Simulation summary

GAM predicts that a platinum-on-tin substitution in tetragonal copper zinc tin selenide (Cu₂ZnSnSe₄) (I-42m) (1 in every 4 substituted) (remark: doubtful: it includes the strain energy of another functional's geometry) has an energy of substitution of 1.75 eV. PBEsol gives a neutral platinum vacancy (next to 6 Ca and 3 Sn) in trigonal CaPtSn intermetallic (P31m) (27-atom supercell, referenced to the pure elements) an E_f of 1.65 eV. rVV10 predicts that monoclinic NbSn₂TeS₃Se₂ (Cm) has a computed band gap of 0.00 eV. r2SCAN gives Bi substituting for Te in Cs2PdSeTe (Cm) (1 in 7) a total spin moment ms of the cell of 1 μ_B and a largest local spin magnetic moment μ_spin of 0.254 μ_B. PET-OMat-S (machine-learned potential) gives tetragonal cobalt aluminum silicide (Co₂AlSi) (P4/mmm) a Voigt–Reuss–Hill shear modulus of 78.31 GPa, an aggregate Young's modulus Y (VRH) of 206.6 GPa, a C11 of 310.4 GPa, a C12 of 99.19 GPa, a C13 of 171.7 GPa and a C33 of 211.2 GPa. r2SCAN gives a (11-20) film of Cs2KI3 (about 10 Å thick ({110} on the underlying cubic axes), with Tl for the outermost Cs) an E_vac − E_CBM of 2.28 eV. LDA gives rhombohedral K₈Na₃Tl₁₃ intermetallic (R-3m) a density of electronic states g(E) within roughly 0.4 eV on either side of the Fermi level of 0.467 states/eV per atom. PBEsol predicts that tetragonal KGaPo₂ (I4/mcm) has a computed widest band gap in the vicinity of the Fermi level of 0.222 eV and a computed energy gap between occupied and unoccupied states of 0.222 eV.